Formula & Symmetry & System & Method & Adsorption energy of H by r2SCAN [eV] \\
\hline
CsNi4As2 & R-3m, #166 & (0001) slab, slab: large & r²SCAN & 0.33 \\